Simulation summary

r²SCAN+D3(BJ)+SOC gives the Y-Cu-Zn compound Y4CuZn (space group No. 123) a volume of 25.4 Å³/atom.
HSE06+D3 predicts that Bi4Sb2Se3 (space group No. 164) has a volume of 30.0 Å³/atom.